* Cu5AgSe (P4/mmm): r2SCAN+rVV10 calculated E_gap 0.00 eV
* Na2ZnSiTe4 (I-4): GGA-PBEsol harmonic average of the effective mass of holes over crystal directions 0.387 m_e